Crystal  Case  Functional  Remark  Result
amorphous In-Ga mixed oxide with a molar In-to-Ga ratio of 1:2  O atom (bonded to 2 In and 2 Ga; 3.50 Å from the defect) at interstitial H (charge -1; as H on metal; nearest metals Ga at 1.5 Å, In at 3.0 Å, In at 3.0 Å, Ga at 3.1 Å and Ga at 3.2 Å)  HSE06 on r²SCAN geometries  such values missed their lab check; a learned potential made the glass; usually not the lowest form at this charge  ¹⁷O C_Q -2.94 MHz
amorphous phase of In-Ga-Zn-O with 4:1:1 cation stoichiometry  O atom (bonded to 3 In; 3.86 Å from the defect) at interstitial H (charge +1; as a hydroxyl; nearest metals Zn at 2.5 Å, In at 2.6 Å, Ga at 2.6 Å, In at 2.7 Å and In at 3.0 Å)  LAK on r²SCAN geometries  such values missed their lab check; a learned potential made the glass; the sign means little, as η is near 1  ¹⁷O C_Q 4.70 MHz
amorphous phase of In-Ga-Zn-O with 3:1:2 cation stoichiometry  O atom (bonded to 1 In, 1 Ga and 1 Zn at 1.84 to 2.06 Å), defect-free, melt-quenched sample 5  r²SCAN with semicore states  such values missed their lab check; a learned potential made the glass  ¹⁷O C_Q 5.59 MHz
amorphous phase of In-Ga-Zn-O with 3:1:1 cation stoichiometry  O atom (bonded to 2 In and 2 Ga; 3.24 Å from the defect) at interstitial H (charge -1; as a hydroxyl; nearest metals Zn at 2.3 Å, Zn at 2.5 Å, In at 2.5 Å, In at 2.8 Å and Ga at 3.0 Å)  HSE06 on r²SCAN geometries  such values missed their lab check; a learned potential made the glass; metals trap two of the electrons, and in HSE06 such forms are almost never as stable as charge +1; includes a lasting rearrangement of the glass  ¹⁷O C_Q -1.64 MHz
amorphous In-Ga-Zn oxide (In:Ga:Zn = 10:1:1)  O atom (bonded to 3 In and 1 Zn; 3.32 Å from the defect) at interstitial H (charge -1; as a hydroxyl; nearest metals Ga at 2.4 Å, In at 2.8 Å, In at 3.0 Å, In at 3.1 Å and In at 3.1 Å)  DFT (r2SCAN)  such values missed their lab check; a learned potential made the glass; metals trap two of the electrons, and in HSE06 such forms are almost never as stable as charge +1; includes a lasting rearrangement of the glass  ¹⁷O C_Q 2.36 MHz; electric field gradient asymmetry parameter 0.84
amorphous InGaZnO4  O atom (bonded to 2 In, 1 Ga and 1 Zn; 3.41 Å from the defect) at interstitial H (charge +1; as a hydroxyl; nearest metals Zn at 2.4 Å, Ga at 2.5 Å, In at 2.8 Å, In at 2.9 Å and Zn at 2.9 Å)  HSE06 on r²SCAN geometries  such values missed their lab check; a learned potential made the glass; includes a lasting rearrangement of the glass  ¹⁷O C_Q 2.25 MHz
amorphous phase of In-Ga-Zn-O with 1:2:1 cation stoichiometry  O atom (bonded to 2 In and 1 Ga; 2.96 Å from the defect) at an O vacancy (charge 0; the missing O was bonded to 1 In, 2 Ga and 1 Zn; nearest metals Ga at 1.6 Å, In at 1.7 Å, Ga at 2.1 Å, Zn at 2.5 Å and Zn at 3.6 Å)  HSE06 on r²SCAN geometries  such values missed their lab check; a learned potential made the glass  ¹⁷O C_Q 4.68 MHz
amorphous phase of In-Ga-Zn-O with 2:1:1 cation stoichiometry  O atom (bonded to 1 In, 1 Ga and 1 Zn; 2.77 Å from the defect) at an O vacancy holding two H (charge 0; as two H on metals; the missing O was bonded to 1 In, 1 Ga and 1 Zn; nearest metals Zn at 1.5 Å, Ga at 2.0 Å, In at 2.2 Å, Ga at 2.8 Å and Zn at 3.7 Å)  DFT (r2SCAN)  such values missed their lab check; a learned potential made the glass  ¹⁷O C_Q 3.83 MHz; electric field gradient asymmetry parameter 0.46
amorphous In-Ga-Zn oxide (In:Ga:Zn = 1:4:1)  O atom (bonded to 2 Ga and 1 Zn; 3.18 Å from the defect) at an O vacancy (charge +2; the missing O was bonded to 1 In and 2 Ga; nearest metals Ga at 2.4 Å, In at 2.5 Å, Ga at 2.9 Å, Ga at 2.9 Å and Ga at 3.3 Å)  LAK on r²SCAN geometries  such values missed their lab check; a learned potential made the glass  ¹⁷O C_Q 5.58 MHz
Ga₂O₃ (amorphous)  O atom (bonded to 3 Ga; 3.95 Å from the defect) (the lower in coupling of 2 such) at an O vacancy holding one H (charge +1; as H on metal; the missing O was bonded to 4 Ga; nearest metals Ga at 1.8 Å, Ga at 2.1 Å, Ga at 2.2 Å, Ga at 2.3 Å and Ga at 3.4 Å)  LAK on r²SCAN geometries  such values missed their lab check; a learned potential made the glass  ¹⁷O C_Q 5.69 MHz
amorphous phase of In-Ga-Zn-O with 1:1:2 cation stoichiometry  O atom (neighbours Ga at 1.84 Å (which has 4 O), Ga at 1.85 Å (3 O), In at 2.13 Å (6 O); 2.73 Å from the defect) at an O vacancy holding one H (charge +1; as H on metal; the missing O was bonded to 2 Ga and 1 Zn; nearest metals Ga at 1.8 Å, Ga at 2.1 Å, Ga at 3.2 Å, Zn at 3.4 Å and Zn at 3.4 Å)  LAK on r²SCAN geometries  such values missed their lab check; a learned potential made the glass; includes a lasting rearrangement of the glass  ¹⁷O C_Q 5.61 MHz; electric field gradient asymmetry parameter 0.25
amorphous Ga-Zn mixed oxide with a molar Ga-to-Zn ratio of 2:1  O atom (bonded to 2 Ga and 1 Zn; 3.06 Å from the defect) at an O vacancy holding two H (charge 0; as two H on metals; the missing O was bonded to 3 Ga; nearest metals Ga at 1.6 Å, Ga at 2.2 Å, Ga at 3.1 Å, Zn at 3.2 Å and Ga at 3.3 Å)  LAK on r²SCAN geometries  such values missed their lab check; a learned potential made the glass; the sign means little, as η is near 1  ¹⁷O C_Q 5.03 MHz
amorphous In-Ga oxide (In:Ga = 3:1)  O atom (bonded to 4 In at 2.18 to 2.31 Å) (the lower in coupling of 2 such), defect-free, quenched sample 2  r²SCAN with semicore states  such values missed their lab check; a learned potential made the glass  ¹⁷O C_Q -2.61 MHz
amorphous phase of In-Ga-Zn-O with 5:1:3 cation stoichiometry  O atom (bonded to 3 In and 1 Zn; 3.24 Å from the defect) at an O vacancy holding two H (charge 0; as two H on metals; the missing O was bonded to 3 In and 1 Zn; nearest metals In at 2.0 Å, In at 2.5 Å, Zn at 2.5 Å, In at 2.7 Å and In at 2.8 Å)  LAK on r²SCAN geometries  such values missed their lab check; a learned potential made the glass; includes a lasting rearrangement of the glass  ¹⁷O C_Q 1.32 MHz
amorphous phase of In-Ga-Zn-O with 2:3:1 cation stoichiometry  O atom (bonded to 1 In and 2 Ga; 2.68 Å from the defect) at an O vacancy holding one H (charge -1; as H on metal; the missing O was bonded to 1 In and 2 Ga; nearest metals Ga at 1.6 Å, Ga at 2.2 Å, In at 2.5 Å, Ga at 2.7 Å and Ga at 3.5 Å)  HSE06 on r²SCAN geometries  such values missed their lab check; a learned potential made the glass; it may ionize in a larger cell; metals trap two of the electrons, and in HSE06 such forms are almost never as stable as charge +1  ¹⁷O C_Q 5.95 MHz
amorphous Ga-Zn mixed oxide with a molar Ga-to-Zn ratio of 5:1  O atom (bonded to 3 Ga at 1.86 to 1.90 Å) (the 2nd highest in coupling of 3 such), defect-free, melt-quenched sample 2  DFT (r2SCAN)  such values missed their lab check; a learned potential made the glass  ¹⁷O C_Q 5.24 MHz; electric field gradient asymmetry parameter 0.47
amorphous phase of In-Ga-Zn-O with 4:2:3 cation stoichiometry  O atom (bonded to 2 In and 1 Zn; 2.98 Å from the defect) at an O vacancy holding one H (charge +1; as H on metal; the missing O was bonded to 3 In; nearest metals In at 2.1 Å, In at 2.2 Å, In at 2.4 Å, In at 3.1 Å and In at 3.2 Å)  LAK on r²SCAN geometries  such values missed their lab check; a learned potential made the glass  ¹⁷O C_Q 4.91 MHz
amorphous phase of In-Ga-Zn-O with 1:1:4 cation stoichiometry  O atom (bonded to 2 Ga and 1 Zn; 2.52 Å from the defect) at an O vacancy holding one H (charge +1; as H on metal; the missing O was bonded to 1 In, 1 Ga and 2 Zn; nearest metals Ga at 1.9 Å, Zn at 2.0 Å, In at 2.5 Å, Zn at 2.6 Å and Zn at 3.3 Å)  LAK on r²SCAN geometries  such values missed their lab check; a learned potential made the glass  ¹⁷O C_Q 4.17 MHz
amorphous In-Ga mixed oxide with a molar In-to-Ga ratio of 2:1  O atom (bonded to 2 In and 1 Ga at 1.98 to 2.14 Å), defect-free, melt-quenched sample 2  r²SCAN with semicore states  such values missed their lab check; a learned potential made the glass  ¹⁷O C_Q 4.23 MHz
amorphous In-Ga mixed oxide with a molar In-to-Ga ratio of 1:5  O atom (bonded to 3 Ga; 2.62 Å from the defect) at an O vacancy holding one H (charge +1; as H on metal; the missing O was bonded to 3 Ga; nearest metals Ga at 1.9 Å, Ga at 2.1 Å, Ga at 2.3 Å, In at 3.0 Å and Ga at 3.4 Å)  HSE06 on r²SCAN geometries  such values missed their lab check; a learned potential made the glass  ¹⁷O C_Q 6.98 MHz
amorphous In-Zn mixed oxide with a molar In-to-Zn ratio of 1:2  O atom (bonded to 2 In and 2 Zn; 2.38 Å from the defect) at interstitial H (charge +1; as a hydroxyl; nearest metals Zn at 2.4 Å, Zn at 2.6 Å, Zn at 2.6 Å, In at 2.7 Å and Zn at 2.8 Å)  LAK on r²SCAN geometries  such values missed their lab check; a learned potential made the glass  ¹⁷O C_Q 0.87 MHz
amorphous In-Zn oxide (In:Zn = 1:3)  O atom (bonded to 1 In and 3 Zn; 2.82 Å from the defect) at an O vacancy holding two H (charge +2; as one H on metal and a hydroxyl; the missing O was bonded to 1 In and 3 Zn; nearest metals Zn at 2.0 Å, Zn at 2.3 Å, Zn at 2.4 Å, In at 2.4 Å and Zn at 3.2 Å)  LAK on r²SCAN geometries  such values missed their lab check; a learned potential made the glass  ¹⁷O C_Q 1.44 MHz
amorphous phase of In-Ga-Zn-O with 3:2:1 cation stoichiometry  O atom (bonded to 3 In and 1 Ga; 3.86 Å from the defect) at an O vacancy (charge +2; the missing O was bonded to 4 In; nearest metals In at 2.4 Å, In at 2.6 Å, In at 2.6 Å, In at 2.7 Å and Ga at 3.8 Å)  DFT (r2SCAN)  such values missed their lab check; a learned potential made the glass  ¹⁷O C_Q -2.71 MHz; electric field gradient asymmetry parameter 0.57
amorphous In-Ga-Zn oxide (In:Ga:Zn = 2:2:1)  O atom (bonded to 1 In and 2 Ga at 1.83 to 2.33 Å), defect-free, quenched sample 2  LAK on r²SCAN geometries  such values missed their lab check; a learned potential made the glass  ¹⁷O C_Q -4.41 MHz